Q: What does r2SCAN give for MgZrBi [P4/nmm]?
A: The formation energy from the elements is -0.44 eV per atom.

Task: estimate the r2SCAN result for the Ce-Rh-Zn compound CeRhZn2 [Cmcm].
Answer: bulk modulus B 90 GPa

Q: What does r2SCAN give for ordered Sc0.25Al0.75N [Cm]?
A: The high-frequency dielectric constant ε∞ (r2SCAN) is 4.81.

Q: What does r2SCAN give for a dilute Nb solute in Mo-Ru compound MoRu3 [P-6m2]?
A: The solution energy of Nb is -0.80 eV, the solution energy of Nb referenced to its chemical potential at saturation is -0.09 eV and the misfit volume of Nb is 4.0 Å^3.

Q: What does r2SCAN give for a dilute Ni solute in HfTa2N [P4/nmm]?
A: The solution energy of Ni is 0.14 eV, the solution energy of Ni referenced to its chemical potential at saturation is 0.90 eV and the misfit volume of Ni is -8.3 Å^3.

Task: estimate the GW (G₀W₀@r2SCAN) result for tetragonal zircon BiVO4 (start: r²SCAN).
Answer: calculated bandgap energy 4.15 eV

Q: What does the study of doping limits (r2SCAN+rVV10, against HSE06's band edges) give for C12N2F10 [C2/c]?
A: The n-type Fermi-level pinning position below the conduction band edge is 0.17 eV and the p-type doping limit relative to the valence band maximum is 0.49 eV.

Task: estimate the HSE06 result for Cs2In2Sb3 [P21/c].
Answer: calculated bandgap energy 1.48 eV

Task: estimate the G₀W₀@r2SCAN (with r2SCAN's spin-orbit coupling added) result for GaGeO3 [P-31m].
Answer: calculated lowest direct energy gap at the G0W0 level including spin–orbit interaction 4.75 eV and calculated ΔEg (direct minus fundamental, SOC-corrected G0W0) 0.08 eV

Q: What does r2SCAN give for the Fe-Al compound Fe4Al3 [I4/mmm]?
A: The modulus of elasticity in shear is 75 GPa and the Young's modulus is 192 GPa.

Task: estimate the r2SCAN result for Sr3MgZn7 [Cmcm].
Answer: V/N 24.9 Å³ per atom

Q: What does the study of a defect (r2SCAN, against HSE06's band edges) give for interstitial S in ZrSn2O6 [P-31m]?
A: The defect formation energy at mid-gap under the most favorable growth conditions is 1.87 eV and the interstitial formation energy at mid-gap (elemental reference) is 1.87 eV.

Q: What does r2SCAN give for Mg2Si5N8 [Cc]?
A: The magnetic moment per atom is 0.00 Bohr magnetons per atom.

Task: estimate the r2SCAN result for a (001)-oriented surface of V5SiC2 [I4/mcm].
Answer: E_surf 3.03 J/m2

Task: estimate the r2SCAN+rVV10 result for LiSbF6 [R-3].
Answer: ρ 4.19 g cm⁻³, energy above the convex hull of competing phases -149 meV atom⁻¹ and crystal binding energy relative to isolated atoms 4.00 eV per atom

Task: estimate the r2SCAN+rVV10, against HSE06's band edges result for C replacing Te in ordered CdTe0.5Se0.5 [P-4m2].
Answer: acceptor level position above Ev 0.54 eV, energy separation between the deepest defect level and the nearest band edge 0.54 eV, defect luminescence band maximum 0.44 eV and classical carrier capture barrier ΔEb 0.13 eV

Task: estimate the r2SCAN result for Sr2Pt4SiAs2 [I-4m2].
Answer: bulk modulus B 111 GPa

Task: estimate the r2SCAN result for a (111)-oriented surface of Sc-Ag-Sn compound ScAgSn2 [P4/mmm].
Answer: electron work function 4.15 eV

Task: estimate the r2SCAN result for a (201)-oriented surface of Zr-Sn compound Zr3Sn2 [P4/mbm].
Answer: electron work function 4.26 eV

Task: estimate the r2SCAN result for α-BaZn2As2.
Answer: magnetic moment per atom 0.00 Bohr magnetons per atom

Task: estimate the HSE06 result for copper beryllium tin sulfide (Cu2BeSnS4) [I-4].
Answer: formation energy from the elements -0.63 eV per atom

Q: What does r2SCAN give for the La-Th-Co compound LaThCo4 [Pmmm]?
A: The modulus of elasticity in shear is 29 GPa and the Young's modulus is 79 GPa.

Q: What does r2SCAN give for Ti8GaC4 [I4/m]?
A: The bulk modulus B is 152 GPa.

Task: estimate the r2SCAN result for a (011)-oriented surface of cadmium titanium niobium oxide (CdTiNb2O8) [P2].
Answer: E_surf 1.16 J/m2